Calculations on a carbon substitutional on aluminum in α-Al2O3 (R-3c, No. 167) (neutral, 1 unpaired electron, C relaxed off the site, 1e20 defects/cm³, 300 K, relaxation-time approximation) with PBEsol (partly with r2SCAN force constants) + T-matrix and Boltzmann transport (remark: the same calculation in r2SCAN missed its lab check; leaves out scattering by the defect's spin or reorientation) yield a phonon frequency (below which 50% of the heat is carried) of 4.2 THz and a phonon mean free path (below which 50% of the heat is carried) of 62 nm.

Calculations on a phosphorus substitutional on indium in cubic In2O3 (C2-symmetric In site, charge +2, no free-carrier scattering, 1e20 defects/cm³, 300 K, relaxation-time approximation) with r2SCAN + T-matrix and Boltzmann transport (remark: this method missed its lab check on dopants that give free carriers; the defect's scattering is probably a little low) yield a phonon frequency (below which 50% of the heat is carried) of 1.2 THz and a phonon mean free path (below which 50% of the heat is carried) of 150 nm.

Calculations on a scandium substitutional on zinc in ZnInGaO4 (R3m, No. 160) (ordered model, charge +1, no free-carrier scattering, 1e20 defects/cm³, 300 K, relaxation-time approximation) with HSE06 (partly with r2SCAN force constants) + T-matrix and Boltzmann transport (remark: the same calculation in r2SCAN missed its lab check on dopants that give free carriers; the defect's scattering is probably a little low; the real, disordered material conducts heat much less well) yield a phonon frequency (below which 50% of the heat is carried) of 1.8 THz and a phonon mean free path (below which 50% of the heat is carried) of 180 nm.

Calculations on a tungsten substitutional on carbon in 3C-SiC (charge +4, W relaxed off the site, like an interstitial beside a vacancy, no free-carrier scattering, 1e20 defects/cm³, 300 K, relaxation-time approximation) with r2SCAN + T-matrix and Boltzmann transport (remark: this method missed its lab check on dopants that give free carriers; the defect's scattering is probably a little low; may not be converged in the phonon mesh) yield a phonon frequency (below which 50% of the heat is carried) of 1.7 THz and a phonon mean free path (below which 50% of the heat is carried) of 1300 nm.